Simulation summary

r²SCAN+rVV10 gives the band of the rock of CH3 bonded to C (mixed with the C-C stretch of CH3 bonded to C; the 3rd highest in wavenumber of 4 such; 5 modes per cell) at the reacting site after the step Hf(NEtMe)4 → Hf(NEtMe)3* + NEtMe* on pristine β-Si<sub>3</sub>N<sub>4</sub>(0001) (slab model with a cell area of 1.5 nm²) (remark: the product may have lower forms) a contrib. of named motion to band of 32 %.
r²SCAN+rVV10 predicts that the band of the antisymmetric deformation of CH3 bonded to C (mixed with the scissor of CH2 bonded to C and N; 4 modes per cell) at the reacting site after the step O-H* + O-Hf(NEtMe)3* → (O)2Hf(NEtMe)2* + HNEtMe (earlier: Hf(NEtMe)4 binds at O-H and loses NEtMe as HNEtMe) on amorphous SiO<sub>2</sub> surface with 4.1 OH groups per nm² (slab model with a cell area of 1.5 nm²) (remark: one small patch, and a learned potential made the glass; the product may have lower forms) has a contrib. of named motion to band of 68 %.
r²SCAN+rVV10 predicts that the band of the twist of SiH2 bonded to two Si (mixed with the rock of SiH3 bonded to Si; one mode per cell) at the reacting site before the step Si2H5* → SiH* + SiH4(g) (at two bonded surface atoms (Si-Si2H5 and Si-H)) on H-terminated Si(110) (apart from the reaction site) (slab model with a cell area of 1.3 nm²) has a contrib. of named motion to band of 62 %.